| formula | space group | functional | formation energy from the elements [eV per atom] |
|---|---|---|---|
| Li2Mg3Hg3 | P63/mcm | r²SCAN+rVV10 | -0.28 |